Simulation summary

a single Pd atom adsorbed at a close-packed step of Ag(100) was studied in PBEsol (remark: the same calculation in r2SCAN+rVV10 missed its lab check on metal adatoms), where its E_ads at the step foot (vs. free atom, negative = bound) equals -3.817 eV.